DFT results

Formula & Space group & Functional & Result \\
\hline
AgAuCd₂ & Fm-3m & r2SCAN & absorptive part of the interband relative permittivity at 0.5 eV 87; absorptive part of the interband relative permittivity at 0.75 eV 19; absorptive part of the interband relative permittivity at 1 eV 6.9; absorptive part of the interband relative permittivity at 1.25 eV 3.5; absorptive part of the interband relative permittivity at 1.5 eV 2.0; absorptive part of the interband relative permittivity at 2 eV 12 \\
CaOSnSr₂ & P4/mmm & r2SCAN+rVV10 & absorptive part of the interband relative permittivity at 3 eV 11; absorptive part of the interband relative permittivity at 5 eV 4.7 \\